When NaCuCl2 (R-3m) is calculated with DFT-r2SCAN, the density is 2.50 g/cm³.

When lithium indium telluride (LiInTe<sub>2</sub>) (R-3m, no. 166) is calculated with r²SCAN+rVV10, the density is 5.82 g/cm³, the energy above competing phases is 86 meV/atom and the cohesive energy is 2.98 eV/atom. When LiInTe2 (tetragonal, I-42d) is measured, the density is 4.87 g/cm³.

When lead aluminum telluride (PbAl<sub>2</sub>Te<sub>3</sub>) (P-3m1, no. 164) is calculated with rVV10, the density is 5.21 g/cm³ and the states at Fermi level is 0.13 per eV per atom.

When HLaSi (Cmcm, no. 63) is calculated with DFT-r2SCAN, the density is 5.10 g/cm³ and the states at Fermi level is 0.15 per eV per atom.